{"compound": "MgO", "system": "substitutional Ti on the Mg site adjacent to a vacant O site, charge 0, spin 1, about C4v symmetry, nucleus: O with 5 Mg at 2.08 to 2.10 Å and 1 Ti at 2.27 Å, 2.27 Å from the atom with the most spin", "method": "r²SCAN on HSE06 geometries", "remark": "in a test radical the isotropic part was over 25% off the all-electron value", "isotropic ¹⁷O hyperfine coupling a [MHz]": -2.31, "axial ¹⁷O hyperfine coupling b (A∥ = a + 2b) [MHz]": 0.49}
{"compound": "zircon-type O4SiZr", "system": "substitutional F on the O site adjacent to a vacant O site, charge 0, spin 1/2, about Cs symmetry, nucleus: O with 1 Si at 1.68 Å and 2 Zr at 2.13 to 2.27 Å, 1.68 Å from the atom with the most spin, mean of 2 alike", "method": "HSE06", "remark": "this charge is never the stable one", "isotropic ¹⁷O hyperfine coupling a [MHz]": -2.28, "axial ¹⁷O hyperfine coupling b (A∥ = a + 2b) [MHz]": -2.74, "quadrupole coupling eQVzz/h of ¹⁷O [MHz]": -3.18, "field-gradient asymmetry η": 0.71, "net spin on the atom (in its Voronoi cell) [electrons]": 0.018, "net p spin on the atom (in its PAW sphere) [electrons]": 0.008}
{"compound": "baddeleyite-type HfO2", "system": "substitutional In on the Hf site adjacent to a Cu interstitial defect, charge +1, spin 1/2, about C1 symmetry, nucleus: O with 1 Cu at 1.91 Å and 3 Hf at 2.13 to 2.20 Å, 1.91 Å from the atom with the most spin", "method": "r²SCAN on HSE06 geometries", "remark": "in a test radical the isotropic part was over 25% off the all-electron value", "isotropic ¹⁷O hyperfine coupling a [MHz]": -35.6, "axial ¹⁷O hyperfine coupling b (A∥ = a + 2b) [MHz]": -17.8}
{"compound": "anatase O2Ti", "space_group": "I41/amd", "system": "substitutional Co on the Ti site, charge +1, spin 1, about Cs symmetry, nucleus: O with 1 Co at 1.85 Å and 2 Ti at 1.97 Å, 1.85 Å from the atom with the most spin", "method": "DD-PBE0 on HSE06 geometries", "remark": "a lower, rearranged state exists", "isotropic ¹⁷O hyperfine coupling a [MHz]": -1.17, "axial ¹⁷O hyperfine coupling b (A∥ = a + 2b) [MHz]": -3.60, "quadrupole coupling eQVzz/h of ¹⁷O [MHz]": -5.84, "net spin on the atom (in its Voronoi cell) [electrons]": 0.026}
{"compound": "monoclinic O2Zr", "space_group": "P21/c", "system": "substitutional F on the O site adjacent to substitutional Ga on the Zr site, charge -1, spin 1/2, on the O site with 3 Zr at a mean 2.09 Å, about C1 symmetry, nucleus: O with 3 Zr at 2.10 to 2.20 Å and 1 Ga at 2.27 Å, 2.27 Å from the atom with the most spin", "method": "r²SCAN on HSE06 geometries", "remark": "this charge is never the stable one; in a test radical the isotropic part was over 25% off the all-electron value", "isotropic ¹⁷O hyperfine coupling a [MHz]": -82.8, "axial ¹⁷O hyperfine coupling b (A∥ = a + 2b) [MHz]": -6.08}
{"compound": "theta-Al2O3", "system": "substitutional Ga on the Al site adjacent to substitutional N on the O site, charge 0, spin 1/2, on the Al site with 4 O at a mean 1.77 Å and the O site with 3 Al at a mean 1.79 Å, about C1 symmetry, nucleus: O with 3 Al at 1.76 to 1.89 Å, 2.6 Å from the atom with the most spin", "method": "DD-PBE0 on HSE06 geometries", "isotropic ¹⁷O hyperfine coupling a [MHz]": -23.1, "axial ¹⁷O hyperfine coupling b (A∥ = a + 2b) [MHz]": -9.04, "quadrupole coupling eQVzz/h of ¹⁷O [MHz]": 3.20, "net spin on the atom (in its Voronoi cell) [electrons]": 0.051}
{"compound": "cubic O3Y2", "system": "substitutional Ge on the Y site adjacent to substitutional Ge on the Y site, charge +1, spin 1/2, on the Y site with 6 O at a mean 2.28 Å and the Y site with 6 O at a mean 2.28 Å, about C1 symmetry, nucleus: O with 1 Ge at 1.82 Å and 2 Y at 2.26 to 2.32 Å, 1.82 Å from the atom with the most spin", "method": "DD-PBE0 on HSE06 geometries", "remark": "this charge is never the stable one", "isotropic ¹⁷O hyperfine coupling a [MHz]": -48.1, "axial ¹⁷O hyperfine coupling b (A∥ = a + 2b) [MHz]": -15.3, "quadrupole coupling eQVzz/h of ¹⁷O [MHz]": -5.43, "net spin on the atom (in its Voronoi cell) [electrons]": 0.092}
{"compound": "tetragonal SrTiO3", "space_group": "I4/mcm", "system": "vanadium (V, which isn't a vacancy) on Ti's site, charge 0, spin 1/2, about C1 symmetry, nucleus: O with 1 Ti at 1.89 Å, 1 V at 1.99 Å and 2 Sr at 2.68 to 2.74 Å, 1.99 Å from the atom with the most spin, mean of 2 alike", "method": "DD-PBE0 on HSE06 geometries", "remark": "some of the distortion may be the host's own", "isotropic ¹⁷O hyperfine coupling a [MHz]": 2.90, "axial ¹⁷O hyperfine coupling b (A∥ = a + 2b) [MHz]": -2.73, "quadrupole coupling eQVzz/h of ¹⁷O [MHz]": -1.81, "net spin on the atom (in its Voronoi cell) [electrons]": 0.015}